Computed values

Compound	Symmetry	System	Theory	Remark	Result
Sc2InAl3N6	P31m	(10-10) surface, 4.9 Å film	LDA	-	ionization energy 4.57 eV
CaCuP(11-20) surface	P63/mmc	thickness t = 4.0 Å	PBEsol	-	electron affinity 2.90 eV
Mn2SiGe	P21	(100) surface, 13.7 Å film	PBEsol	-	work function 4.37 eV
Ru2S2SeSn	Pc	-	PET-MAD-S 1.6 (machine-learned potential)	without LO-TO splitting	top optical phonon 456 cm-1